DFT results

Sr4Sn2TeSe5 (C2/m); HSE06 hybrid DFT; computed smallest direct gap: 1.852 eV; hole mass (harmonic mean over directions): 0.454 m_e
InGaAl2O6 (R-3, rhombohedral), [0001] axis strained uniaxially by -0.5%; HSE06 hybrid DFT; computed smallest direct gap: 5.255 eV
SrCaAgSb (F-43m, cubic); mTASK; computed smallest direct gap: 0.669 eV
AsAt3 (R-3), at 6 GPa; HSE06+D3; computed smallest direct gap: 1.691 eV
Tl2CdZnF6 (P4/mmm, tetragonal), under 6 GPa pressure; HSE06 hybrid DFT; computed smallest direct gap: 5.169 eV
Rb2TiCl4Br2 (I4/mmm), +2.4% biaxial strain in the (001) plane; HSE06 hybrid DFT; computed smallest direct gap: 3.104 eV
YAgSeS (P3m1, trigonal); r²SCANh; computed smallest direct gap: 2.792 eV
rhombohedral Al4C3, [11-20] axis strained uniaxially by +1%; evGW0@r²SCAN; computed smallest direct gap: 2.881 eV
Be2Hg2STe3 (Pmm2, orthorhombic); EV93; computed smallest direct gap: 0.585 eV
B1 PbSe, under 4 GPa pressure; DFT-LDA (remark: doubtful: the gap is so narrow that the bands may be crossed or inverted); computed smallest direct gap: 0.063 eV; vs measured: PbSe (rocksalt, Fm-3m) at ambient pressure: smallest direct gap = 0.29 eV (300 K, direct)
Ba2AuO2Cl (R-3m), +2% biaxial strain in the (11-20) plane; r2SCAN meta-GGA; computed smallest direct gap: 2.641 eV
Mg2AlGa3O8 (R-3m); N12-SX; computed smallest direct gap: 5.698 eV
GaAl2BP4 (Amm2); HSE06 hybrid DFT; computed smallest direct gap: 1.697 eV
SrZnOTe (P63mc, hexagonal); r²SCAN+D3(BJ)-ATM; computed smallest direct gap: 2.541 eV
HgZn3STe3 (P3m1, trigonal), +2.4% (10-10) biaxial strain, out-of-plane dimension fixed; HSE06 hybrid DFT; computed smallest direct gap: 0.399 eV; energy relative to the unstrained cell: 11.29 meV/atom; mean in-plane stress, positive in tension: 2.531 GPa
Ag2CdGeS2Se2 (Fmm2, orthorhombic), at the lattice parameters of Ag2CdSnS2Se2; HSE06 hybrid DFT; computed smallest direct gap: 1.036 eV